Calculated properties

transition-state theory on r2SCAN+rVV10 gives the etch step (*O)2SiCl2 + HF(g) → (*O)SiCl2F + *OH (HF breaking the Si-O back bond; once the site has reacted with 1 HCl) on OH-terminated SiO$_{2}$(101) (α-cristobalite, single silanols, 4.9 OH nm⁻²) (simulation cell of 1.63 nm²) (remark: this method missed its lab check on barriers) a log₁₀ of the barrier-crossing rate (s⁻¹ per free site) from the gas phase at 250 °C and 1 Torr of -7.3, a log₁₀ of the barrier-crossing rate (s⁻¹ per free site) from the gas phase at 600 °C and 1 Torr of -3.4, a log₁₀ of the surface reaction rate constant k (s⁻¹) from the adsorbed state at 25 °C of -14.6, a log₁₀ of the surface reaction rate constant k (s⁻¹) from the adsorbed state at 250 °C of -3.2 and a log₁₀ of the surface reaction rate constant k (s⁻¹) from the adsorbed state at 600 °C of 2.9.

transition-state theory on HSE06-D3(BJ)//r2SCAN+rVV10 with a ωB97M-V cluster correction gives the reaction Si-H* + GaMe3 → Si-GaMe2* + CH4 (ligand exchange on a hydrogen-ended surface) on Si(111), with one H on each top Si atom (1.15 nm² cell) (remark: not checked against measurements) a log10 of the barrier-crossing rate in s⁻¹ per vacant site from the gas phase at 100 °C and 1 Torr of -14.2, a log10 of the barrier-crossing rate in s⁻¹ per vacant site from the gas phase at 200 °C and 1 Torr of -11.2, a log10 of the barrier-crossing rate in s⁻¹ per vacant site from the gas phase at 300 °C and 1 Torr of -9.2, a log10 of the barrier-crossing rate in s⁻¹ per vacant site from the gas phase at 400 °C and 1 Torr of -7.7, a log10 k for the surface reaction of the adsorbed reactant (k in s⁻¹, 100 °C) of -8.0 and a log10 k for the surface reaction of the adsorbed reactant (k in s⁻¹, 200 °C) of -3.9.